the study of a defect (r2SCAN+rVV10, against HSE06's band edges) predicts that Ge on Se's site in Cd4SeS3 in Pmn21 has an energy of formation of the defect with the Fermi energy at the gap centre, in the growth limit that favours it of 2.43 eV.

the study of a defect (r2SCAN, against HSE06's band edges) gives the C interstitial in wurtzite CdSe an energy of formation of the defect with the Fermi energy at the gap centre, in the growth limit that favours it of 5.02 eV and a formation energy of the interstitial with the Fermi level at midgap, referenced to the pure element of 5.02 eV.

the study of a defect (r2SCAN, against HSE06's band edges) predicts that Lu on Zr's site in Zr3O3N2 in Cmcm has an energy of formation of the defect with the Fermi energy at the gap centre, in the growth limit that favours it of 1.37 eV.

the study of a defect (r2SCAN, against HSE06's band edges) predicts that interstitial Cl in BaBi2O6 in P-31m has an energy of formation of the defect with the Fermi energy at the gap centre, in the growth limit that favours it of 1.20 eV and a formation energy of the interstitial with the Fermi level at midgap, referenced to the pure element of -0.16 eV.

the study of a defect (r2SCAN+rVV10, against HSE06's band edges) predicts that an Y substitutional on Cd in ordered Mg0.8Cd0.2Te in P3m1, no. 156 has an energy of formation of the defect with the Fermi energy at the gap centre, in the growth limit that favours it of 0.96 eV.

the study of a defect (r2SCAN, against HSE06's band edges) predicts that the H interstitial in ordered AgGaSe1.5S0.5 in C2, no. 5 has an energy of formation of the defect with the Fermi energy at the gap centre, in the growth limit that favours it of 1.35 eV.

the study of a defect (r2SCAN, against HSE06's band edges) gives an Al substitutional on Si in KSi2P3 in C2/c, no. 15 an energy of formation of the defect with the Fermi energy at the gap centre, in the growth limit that favours it of 0.54 eV.

the study of a defect (r2SCAN+rVV10, against HSE06's band edges) gives a Hg substitutional on In in InAl2As3 in Cc, no. 9 an energy of formation of the defect with the Fermi energy at the gap centre, in the growth limit that favours it of 0.42 eV and a ΔH_f of the defect at E_F = E_VBM + E_g/2 on its energetically preferred site, in its most favorable growth limit of 0.42 eV.

the study of a defect (r2SCAN+rVV10, against HSE06's band edges) gives an As substitutional on S in ZnIn4P4S in R3m, no. 160 an energy of formation of the defect with the Fermi energy at the gap centre, in the growth limit that favours it of -0.14 eV.

the study of a defect (r2SCAN+rVV10, against HSE06's band edges) gives a Li substitutional on Cd in HgCd2S3 in Cc, no. 9 an energy of formation of the defect with the Fermi energy at the gap centre, in the growth limit that favours it of 0.43 eV.

the study of a defect (r2SCAN+rVV10, against HSE06's band edges) gives a C substitutional on As in ordered InSb0.5As0.5 in P-4m2, no. 115 an energy of formation of the defect with the Fermi energy at the gap centre, in the growth limit that favours it of 2.83 eV.

the study of a defect (r2SCAN, against HSE06's band edges) predicts that a Ni substitutional on Al in ordered Ga0.25Al0.75P in P-43m, no. 215 has an energy of formation of the defect with the Fermi energy at the gap centre, in the growth limit that favours it of 1.87 eV.

the study of a defect (r2SCAN, against HSE06's band edges) gives the Cl interstitial in ordered Ga0.5Al0.5As0.5P0.5 in R3m, no. 160 an energy of formation of the defect with the Fermi energy at the gap centre, in the growth limit that favours it of 4.03 eV and a formation energy of the interstitial with the Fermi level at midgap, referenced to the pure element of 2.11 eV.

the study of a defect (r2SCAN, against HSE06's band edges) gives the Fe interstitial in Zn3Mo2O9 in P21/m, no. 11 an energy of formation of the defect with the Fermi energy at the gap centre, in the growth limit that favours it of 1.57 eV and a formation energy of the interstitial with the Fermi level at midgap, referenced to the pure element of 0.59 eV.

the study of a defect (r2SCAN+rVV10, against HSE06's band edges) gives the F interstitial in Hg2CdTe3 in Cc, no. 9 an energy of formation of the defect with the Fermi energy at the gap centre, in the growth limit that favours it of 1.07 eV and a formation energy of the interstitial with the Fermi level at midgap, referenced to the pure element of -2.21 eV.

the study of a defect (r2SCAN+rVV10, against HSE06's band edges) gives interstitial Li in Bi2GeS4 in R-3m an energy of formation of the defect with the Fermi energy at the gap centre, in the growth limit that favours it of 0.09 eV and a formation energy of the interstitial with the Fermi level at midgap, referenced to the pure element of -2.09 eV.